Compound	Space group	Method	Second-order elastic constant C33 [GPa]	Second-order elastic constant C44 [GPa]	VRH Poisson's ratio	Polycrystalline longitudinal sound velocity [km s⁻¹]	Speed of sound (shear waves, polycrystal) [km s⁻¹]	θD from elastic constants [K]
Hg2GeSiP4	I-4	r2SCAN	113.0	57.68	0.270	4.809	2.697	320.2
Zn2SnTe3	P-3m1	HSE06	89.48	28.38	0.287	3.662	2.001	224.1